Calculated properties

crystal	space group	functional	result
IrSiS	P2₁/c, No. 14	r2SCAN+rVV10	bulk modulus B0 175 GPa
SnB2O4	Pbcn	r2SCAN	calculated energy gap 2.84 eV
α-HfNI	-	optB86b-vdW	formation energy from the elements -1.53 eV/atom
HfAu (0 0 1) surface	P4/nmm, No. 129	PBEsol	surface energy γ 1.59 J m⁻²
PbLa₂S₄ (1 1 0) surface	I4̄2d, No. 122	r2SCAN	surface energy γ 0.63 J m⁻²
SrBeI₄ (3 1 0) surface	I4₁/amd, No. 141	r2SCAN+rVV10	surface energy γ 0.19 J m⁻²
Hg₄(HF)(OH)₄F₄	P2₁, No. 4	r2SCAN+rVV10	calculated energy gap 1.93 eV
Sr16Co7PdMo8O48	P-1	r2SCAN+U	volume 12.5 Å³ per atom
LiSc8(NH)(NH2)3F20	P1	r2SCAN	volume 11.9 Å³ per atom
Sr₃ThHf₂N₆	C2/m, No. 12	r2SCAN	volume 15.6 Å³ per atom
SrLa₈Zr₇N₁₆ (3 1 2̄) surface	P1̄, No. 2	r2SCAN	surface energy γ 0.88 J m⁻²
TaBr3	Pm-3m	r2SCAN+rVV10	formation energy from the elements -0.99 eV/atom
La2Hf3Nb2N7	Pm	r2SCAN	volumetric mass density 10.15 g/cm³; formation energy with respect to competing phases 67 meV per atom; energy of cohesion 6.85 eV/atom; density of states at the Fermi level 0.33 per eV per atom
WReO₆	P4/mmm, No. 123	r2SCAN	volume 13.4 Å³ per atom
Hf₂₆Nb₂Mo₄C₁₉N₁₃	P4/mmm, No. 123	r2SCAN	volume 11.9 Å³ per atom
Cu₂Si₂O₅	P2/c, No. 13	r2SCAN+U+rVV10	magnetic moment 0.00 μ_B/atom
spinel Y₂MgSe₄	-	r2SCAN	bulk modulus B0 56 GPa
ScCu4Zn	F-43m	r2SCAN	bulk modulus B0 131 GPa
BaMgO₂	Cmcm, No. 63	r2SCAN	volumetric mass density 5.11 g/cm³; formation energy with respect to competing phases 72 meV per atom; energy of cohesion 5.15 eV/atom
LaY₂Ge₂Te (0 0 1) surface	Pmmn, No. 59	r2SCAN	surface energy γ 0.23 J m⁻²
ThHf₂ZrN₄ (0001) surface	R3̄m, No. 166	r2SCAN	surface energy γ 2.25 J m⁻²
Ti₂ON	P6̄2m, No. 189	r2SCAN	modulus of rigidity 113 GPa; elastic modulus 291 GPa
Sr₂MnTaO₆	I4/m, No. 87	r2SCAN	magnetic moment 0.00 μ_B/atom
Rh2Bi3I2	R-3m	r2SCAN+D4	volumetric mass density 8.60 g/cm³; formation energy with respect to competing phases 256 meV per atom; density of states at the Fermi level 0.62 per eV per atom